Simulation summary

When a gallium monovacancy (VGa) in GaN (charge -2, spin 1/2, about Cs symmetry, nucleus: Ga with 4 N at 1.92 to 1.95 Å, 1.93 Å from the atom with the most spin) is calculated with DD-PBE0 on HSE06 geometries, the ⁶⁹Ga nuclear quadrupole coupling eQV_zz/h is -14.3 MHz and the spin density integrated over the atom's Voronoi cell is -0.002 electrons.